First-principles data

* MgCrPuO6 in P-31c: r2SCAN+U energy above hull 254 meV/atom, density 6.99 g/cm³
* Ba2Pt4Ga3Bi in P-4m2: r2SCAN states at the Fermi level 0.40 per eV per atom